mBEEF gives Cd1 O6 Sr2 Te1(010) in C2/m, monoclinic (8.6 Å film) an electron affinity (EA) of 4.7 eV. GGA-PBEsol predicts that a neutral Ca interstitial (Caᵢ) in Ag2 Ca1 S4 Sn1 in I4̄2m, tetragonal (32-atom cell, from the pure elements) has an E_form of -2.2 eV. optB88-vdW gives Ga replacing Al (GaAl) (site 3 of 3) in Ag1 Al4 Au3 Sr2 in C222, orthorhombic (1 in 12) (remark: doubtful: it includes the strain energy of another functional's geometry) a substitutional energy of 0.1 eV. r²SCAN predicts that Ge2 Ni1 Sr1(100) in Cmmm, orthorhombic (6.2 Å film) has an E_surf of 0.9 J/m^2. HSE06 gives Zn replacing Ni (ZnNi) (next to 9 Ni and 3 Sn) in Ni5 Sn1 in R32, rhombohedral (1 in 20) (remark: doubtful: it includes the strain energy of another functional's geometry) a substitutional energy of -1.3 eV. r²SCAN gives Cd replacing Ca (CdCa) in Ca3 In1 O1 in Pm3̄m, cubic (1 in 21) a substitutional energy of 1.2 eV. HISS gives Rh1 Sr2(311) in Fm3̄m, cubic (10.9 Å film) (remark: doubtful: the cells may differ in a second way, such as a distortion that only some of them made, so their differences needn't come from the stated change) a density of states within about 0.2 eV of the Fermi energy of 0.531 states/eV per atom. r²SCAN gives C1 Ge2 Si7 in Imm2, orthorhombic a formation energy per atom of 0.2 eV/atom. MS0 gives the (101) surface of YNi2Zn4 in I4/mmm (11.7 Å film) (remark: doubtful: it includes the strain energy of another functional's geometry) an E_surf of 1.7 J/m^2. HSE06 predicts that La2 P1 Te1(112̄0) in R3m, rhombohedral (8.5 Å film) has a calculated bandgap energy of 0.0 eV. HSE06 gives Sb replacing Cu (SbCu) in orthorhombic Cu₂ZnSiSe₄ (1 in 8) (remark: doubtful: it includes the strain energy of another functional's geometry) a substitutional energy of 3.0 eV. TASK predicts that a 2D sheet of Cl2 Mo1 O2 in Cc, monoclinic (2 layers) has an electron affinity (EA) of 5.8 eV. GGA-PBEsol gives Ag1 Al3 Co2 in P4/mmm, tetragonal a bulk modulus B of 151 GPa. r²SCAN predicts that Cu1 K2 Nb1 S4(100) in Fddd, orthorhombic (5.5 Å film) has an average nearest-neighbor distance of 2.460 Å, a separation of the film's two opposite outermost atomic planes of 6.109 Å and a smallest interatomic separation of 2.164 Å. r²SCAN predicts that a neutral vacancy on the C sublattice (VC) (site 1 of 3) in C5 Hf4 Ta1 in R3̄m, rhombohedral (30-atom cell) has a density of states within about 0.4 eV of the Fermi energy of 0.211 states/eV per atom. GGA-PBEsol predicts that Sn replacing Si (SnSi) (9-fold site) in Rh3 Sc1 Si7 in R3̄c, rhombohedral (1 in 28) has a density of states within about 0.4 eV of the Fermi energy of 0.219 states/eV per atom.